Computed values

At the r²SCAN level, the strontium lanthanum niobium nitride Sr2LaNbN4 (Pmn21, no. 31) shows an average on-site IFC (Sr) of 128 N/m, an average on-site IFC (La) of 171 N/m, an average on-site IFC (Nb) of 527 N/m and an average on-site IFC (N) of 181 N/m. At the r²SCAN level, Dy4Na5Si4O16F (I-4, no. 82) shows an average on-site IFC (Na) of 46 N/m, an average on-site IFC (Dy) of 257 N/m, an average on-site IFC (Si) of 762 N/m, an average on-site IFC (O) of 279 N/m and an average on-site IFC (F) of 88 N/m. At the r²SCAN level, OsGa3 intermetallic (P42/mnm, no. 136) shows an average on-site IFC (Os) of 337 N/m and an average on-site IFC (Ga) of 137 N/m. According to r2SCAN+U+rVV10, K2Co(CO3)2·4H2O (P21/c, no. 14) has an average on-site IFC (K) of 46 N/m, an average on-site IFC (Co) of 196 N/m, an average on-site IFC (H) of 230 N/m, an average on-site IFC (C) of 888 N/m and an average on-site IFC (O) of 437 N/m. According to r²SCAN, K2La(NO3)5·2H2O (Fdd2, no. 43) has an average on-site IFC (K) of 34 N/m, an average on-site IFC (La) of 194 N/m, an average on-site IFC (N) of 951 N/m, an average on-site IFC (H) of 277 N/m and an average on-site IFC (O) of 405 N/m. According to r²SCAN, WCrLa3O6S3 (P63/m, no. 176) has an average on-site IFC (La) of 147 N/m, an average on-site IFC (Cr) of 198 N/m, an average on-site IFC (W) of 645 N/m, an average on-site IFC (O) of 200 N/m and an average on-site IFC (S) of 128 N/m. At the r²SCAN level, Bi2SeO10Te2 (C2/c, no. 15) shows an average on-site IFC (Bi) of 184 N/m, an average on-site IFC (Te) of 465 N/m, an average on-site IFC (Se) of 906 N/m and an average on-site IFC (O) of 217 N/m. At the r2SCAN+U level, CrBiTeO6 (P-31c, no. 163) shows an average on-site IFC (Bi) of 136 N/m, an average on-site IFC (Cr) of 386 N/m, an average on-site IFC (Te) of 709 N/m and an average on-site IFC (O) of 217 N/m. At the r²SCAN level, SrB3F12 (P63/m, no. 176) shows an average on-site IFC (Sr) of 90 N/m, an average on-site IFC (B) of 426 N/m and an average on-site IFC (F) of 200 N/m. According to r²SCAN, Bi2HoO4Cl (P4/mmm, no. 123) has an average on-site IFC (Ho) of 192 N/m, an average on-site IFC (Bi) of 226 N/m, an average on-site IFC (O) of 163 N/m and an average on-site IFC (Cl) of 31 N/m. At the r2SCAN+U level, laihunite (Fe3Si2O8) shows an average on-site IFC (Fe) of 222 N/m, an average on-site IFC (Si) of 700 N/m and an average on-site IFC (O) of 290 N/m. According to r2SCAN+rVV10, MnMoSe4 (P-6m2) has an average on-site IFC (Mn) of 189 N/m, an average on-site IFC (Mo) of 332 N/m and an average on-site IFC (Se) of 153 N/m.